First-principles data

When an O atom (neighbours Ga at 1.86 Å (which has 4 O), In at 2.10 Å (4 O), In at 2.14 Å (5 O)) in low-density amorphous InGaZnO4 (5.53 g/cm³) (defect-free, melt-quenched sample 6, broadened by 1 eV, energy scale aligned to the experimental peak of ZnO) is calculated with r2SCAN with a full core hole (remark: not checked against measurements; a learned potential made the glass), the peak cross-section of the O K-edge absorption (the only peak) is 1.18 Mb.